## NbO-type tungsten mononitride (110), 6.7 Å film
r²SCAN results
work function: 3.54 eV
expt.: WN (phase not stated): work function 5 eV (capacitor top electrode material)

## Nb2WMo8 in C2/m, (001) surface, 13.6 Å film
r²SCAN+SOC results
density of states within about 0.2 eV of the Fermi level: 0.753 states/eV per atom

## Ti2Hf2N3 (001) in C2/m, 5.1 Å film
r²SCAN+rVV10+SOC results
work function: 3.66 eV

## CaPt3Cu2 in P6/mmm, neutral Cu vacancy, 36-atom cell
HSE06 results
density of states within about 0.4 eV of the Fermi level: 0.333 states/eV per atom

## K2Rb2OBr2 (001) in I4/mmm, 8.6 Å film
HSE06 results
calculated band gap: 2.31 eV

## Pt4CoFe5 in Pmmm
PET-OMat-S (machine-learned potential) results
volume: 12.8 Å³ per atom

## PtRh2V (100) in Ama2, 6.5 Å film
HSE06 results
density of states within about 0.2 eV of the Fermi level: 0.812 states/eV per atom

## 2H-tungsten telluride, Pb_W, 1 in 8
HSE06 results
remark: doubtful: a hybrid seldom loses a moment, so this one has probably kept a false state from its start
calculated gap between filled and empty levels: 0.000 eV
net spin moment of the cell: 0.000 μB
largest spin moment on one atom: 0.000 μB

## Ir2I5Br in Cm
r²SCAN+rVV10 results
remark: doubtful
electron effective mass: 0.85 electron masses

## Cs3PtH5 in P4/mbm, Li substituting for Pt, 1 in 4
r²SCAN results
calculated widest gap near the Fermi level: 1.911 eV
calculated gap between filled and empty levels: 0.485 eV

## GaAlO3 in Cm, Hg substituting for Ga (site 2 of 3), 1 in 9
r²SCAN+rVV10 results
net spin moment of the cell: 1 μB
largest spin moment on one atom: 0.228 μB

## NbSe4 (100) in P4/mcc, 17.6 Å film
mBEEF results
density of states within about 0.2 eV of the Fermi level: 0.273 states/eV per atom